formula; space group; theory; states at the Fermi level per eV per atom of its element (V 3d); states at the Fermi level per eV per atom of its element (Sb 5s); states at the Fermi level per eV per atom of its element (Sb 5p)
V5Sb4; I4/m; DFT-r2SCAN; 0.44; 0.006; 0.11